compound  space group  system  functional  remark  highest phonon wavenumber at q = 0 (without LO–TO splitting) [cm^-1]
Ca2Cu4Te3Se  Cm  -  DFT (PBEsol)  without LO-TO splitting  205
VW2TiSi8  P4/mmm  -  PET-OMat-S (machine-learned potential)  without LO-TO splitting  401
TiNbMo4  F-43m  -  HSE06 hybrid DFT  without LO-TO splitting  372
tetragonal CuIn<sub>2</sub>Nb  P4/mmm, no. 123  -  HSE06 hybrid DFT  without LO-TO splitting  224
L10 NiFe  P4/mmm  -  EAM (force field)  without LO-TO splitting  512
In3Al3P2Sb4  P3m1  at 3 GPa  PET-OMAD-S (machine-learned potential)  without LO-TO splitting  429
Co2RhNi3Mg6  Immm  -2% biaxial strain in the (001) plane  r2SCAN meta-GGA  without LO-TO splitting  367
Mg2MnI6  C2/m  -  r²SCAN+rVV10  without LO-TO splitting  250